Calculated properties

At the r²SCAN and HSE06 level, BaPtIrO6 (P312) shows an electronic part of the relative permittivity (εel) of 6.76, an ionic dielectric constant of 6.59, a real part of the refractive index of 2.60, a linear birefringence of 0.929, a sub-bandgap reflectance of 0.198 and an electronic polarizability of 21.7 Å³ per formula unit. At the r²SCAN level, defect chalcopyrite HgGa2S4 shows an electronic part of the relative permittivity (εel) of 6.06, an ionic dielectric constant of 5.19, a real part of the refractive index of 2.46, a linear birefringence of 0.064, a sub-bandgap reflectance of 0.178 and an electronic polarizability of 24.0 Å³ per formula unit. Experimentally, it has a refractive index of 2.6592 (at 549.5 nm, in the basal plane, 298 K) and a size of the birefringence of 0.06 (defect chalcopyrite, approximate). At the HSE06 level, SrLaPS (R3m) shows an electronic part of the relative permittivity (εel) of 6.86, a real part of the refractive index of 2.62, a linear birefringence of 0.195, a sub-bandgap reflectance of 0.200 and an electronic polarizability of 17.5 Å³ per formula unit. At the r²SCAN and HSE06 level, Gd3Si2O6Cl5 (C2/m) (remark: has imaginary modes) shows an electronic part of the relative permittivity (εel) of 2.97, a real part of the refractive index of 1.72, a linear birefringence of 0.050, a sub-bandgap reflectance of 0.070, an electronic polarizability of 30.3 Å³ per formula unit and a highest polar longitudinal optical phonon frequency of 1139 cm-1. According to r²SCAN and r²SCAN+rVV10, HfS2 (R-3m) has an electronic part of the relative permittivity (εel) of 7.24, an ionic dielectric constant of 18.0, a real part of the refractive index of 2.69, a linear birefringence of 0.834, a sub-bandgap reflectance of 0.210 and an electronic polarizability of 11.1 Å³ per formula unit. Experiment gives HfS2 (CdI2 type, P-3m1) an electronic permittivity of 6.2 (in the basal plane, 298 K, infrared reflectance). Experiment gives HfS2 (P-3m1) a refractive index of 2.49. According to r²SCAN, KIO3 (R3c) has an electronic part of the relative permittivity (εel) of 3.29, an ionic dielectric constant of 5.96, a real part of the refractive index of 1.81, a linear birefringence of 0.138, a sub-bandgap reflectance of 0.084 and an electronic polarizability of 9.19 Å³ per formula unit. As measured, KIO3 (monoclinic) has a refractive index of 1.832 (single crystal, at 589 nm, greatest principal value). At the r²SCAN+rVV10 and PBEsol+U level, Cs2MnP2Se6 (P21/c) shows an electronic part of the relative permittivity (εel) of 5.35, an ionic dielectric constant of 3.50, a real part of the refractive index of 2.31, a linear birefringence of 0.290, a sub-bandgap reflectance of 0.157 and an electronic polarizability of 46.3 Å³ per formula unit. According to r²SCAN+U and HSE06, RbVF4·2H2O (C2/c) has an electronic part of the relative permittivity (εel) of 2.11, an ionic dielectric constant of 3.43, a real part of the refractive index of 1.45, a linear birefringence of 0.033, a sub-bandgap reflectance of 0.034 and an electronic polarizability of 9.09 Å³ per formula unit. According to HSE06, K2AgP (Cmcm) has an electronic part of the relative permittivity (εel) of 5.65, a real part of the refractive index of 2.38, a linear birefringence of 0.509, a sub-bandgap reflectance of 0.166 and an electronic polarizability of 15.9 Å³ per formula unit. At the HSE06 level, Sr2CuGe2O7 (P-421m) shows an electronic part of the relative permittivity (εel) of 3.04, a real part of the refractive index of 1.74, a linear birefringence of 0.050, a sub-bandgap reflectance of 0.073 and an electronic polarizability of 17.3 Å³ per formula unit. According to r²SCAN, Cd3(BO3)2 (Pnnm) has an electronic part of the relative permittivity (εel) of 3.51, an ionic dielectric constant of 6.04, a real part of the refractive index of 1.87, a linear birefringence of 0.038, a sub-bandgap reflectance of 0.092 and an electronic polarizability of 14.1 Å³ per formula unit. At the HSE06 level, NaNdS2 (R-3m) shows an electronic part of the relative permittivity (εel) of 4.76, a real part of the refractive index of 2.18, a linear birefringence of 0.256, a sub-bandgap reflectance of 0.138 and an electronic polarizability of 13.0 Å³ per formula unit. At the r²SCAN and r²SCAN+rVV10 level, C6H12MgO14P2 (P-1) shows an electronic part of the relative permittivity (εel) of 2.53, an ionic dielectric constant of 1.67, a real part of the refractive index of 1.59, a linear birefringence of 0.169, a sub-bandgap reflectance of 0.052 and an electronic polarizability of 25.3 Å³ per formula unit. At the r²SCAN and r²SCAN+rVV10 level, MoSeS (P-6m2) shows an electronic part of the relative permittivity (εel) of 12.5, an ionic dielectric constant of 0.21, a real part of the refractive index of 3.53, a linear birefringence of 1.415, a sub-bandgap reflectance of 0.312 and an electronic polarizability of 11.0 Å³ per formula unit. According to r²SCAN, Li3Ba2NbN4 (C2/c) has an electronic part of the relative permittivity (εel) of 5.52, an ionic dielectric constant of 12.7, a real part of the refractive index of 2.35, a linear birefringence of 0.047, a sub-bandgap reflectance of 0.162 and an electronic polarizability of 22.1 Å³ per formula unit. At the HSE06 level, ZnGa2Te3Se (P1) shows an electronic part of the relative permittivity (εel) of 8.09, a real part of the refractive index of 2.84, a linear birefringence of 0.087, a sub-bandgap reflectance of 0.230 and an electronic polarizability of 33.5 Å³ per formula unit. At the r²SCAN and r²SCAN+rVV10 level, Sr6TeSe3S2 (C2/m) shows an electronic part of the relative permittivity (εel) of 4.72, an ionic dielectric constant of 6.06, a real part of the refractive index of 2.17, a linear birefringence of 0.008, a sub-bandgap reflectance of 0.137 and an electronic polarizability of 48.3 Å³ per formula unit. According to HSE06, scrutinyite-type SnO2 has an electronic part of the relative permittivity (εel) of 4.00, a real part of the refractive index of 2.00, a linear birefringence of 0.045, a sub-bandgap reflectance of 0.111 and an electronic polarizability of 4.25 Å³ per formula unit. In experiments on SnO2 (cassiterite, P42/mnm), the refractive index is 2.029 (single crystal, at 589 nm, mean of the principal indices) and the size of the birefringence is 0.096 (at 589 nm, mean value, natural mineral). In experiments on SnO2 (rutile, P42/mnm), the electronic permittivity is 3.9. According to HSE06, Hg3ZrS2Cl6 (P21/c) has an electronic part of the relative permittivity (εel) of 4.26, a real part of the refractive index of 2.06, a linear birefringence of 0.177, a sub-bandgap reflectance of 0.121 and an electronic polarizability of 38.6 Å³ per formula unit. According to r²SCAN+U and HSE06, inverse spinel NiAl2O4 (Imma) has an electronic part of the relative permittivity (εel) of 3.36, an ionic dielectric constant of 5.12, a real part of the refractive index of 1.83, a linear birefringence of 0.008, a sub-bandgap reflectance of 0.086 and an electronic polarizability of 6.84 Å³ per formula unit. Experiment gives NiAl2O4 (Fd-3m) a refractive index of 1.875 (at 589 nm). According to r²SCAN, BiAl(BO3)2 (C2) has an electronic part of the relative permittivity (εel) of 2.97, an ionic dielectric constant of 3.91, a real part of the refractive index of 1.72, a linear birefringence of 0.146, a sub-bandgap reflectance of 0.071 and an electronic polarizability of 12.8 Å³ per formula unit. According to HSE06, Ba2VS4 (P21/m) has an electronic part of the relative permittivity (εel) of 5.20, a real part of the refractive index of 2.28, a linear birefringence of 0.188, a sub-bandgap reflectance of 0.152 and an electronic polarizability of 26.3 Å³ per formula unit. At the HSE06 level, CaSbO3 (R3) shows an electronic part of the relative permittivity (εel) of 4.10, a real part of the refractive index of 2.02, a linear birefringence of 0.187, a sub-bandgap reflectance of 0.115 and an electronic polarizability of 8.45 Å³ per formula unit. According to r²SCAN and r²SCAN+rVV10, SnGe4Te4Se (R3m) has an electronic part of the relative permittivity (εel) of 34.1, an ionic dielectric constant of 50.1, a real part of the refractive index of 5.84, a linear birefringence of 0.603, a sub-bandgap reflectance of 0.501 and an electronic polarizability of 59.6 Å³ per formula unit.